Calculated properties

GGA-PBE run on 1T-platinum(IV) selenide, nanosheet, 3 ML (remark: doubtful) finished: N(E) within ~0.2 eV of EF = 0.167 states/eV per atom
DFT-LDA run on 3R-niobium disulphide (space group R3m, no. 160) finished: N(E) within ~0.2 eV of EF = 0.940 states/eV per atom, mean magnitude of the group velocity on the Fermi surface = 2.284 10⁵ m/s
GGA-PBEsol run on hcp Al (space group P63/mmc), (0001) surface, 11.7 Å film (remark: doubtful) finished: N(E) within ~0.2 eV of EF = 0.419 states/eV per atom
GGA-PBEsol run on tetragonal zirconium trialuminide, (100)-oriented surface, 6.0 Å thin film finished: N(E) within ~0.2 eV of EF = 0.673 states/eV per atom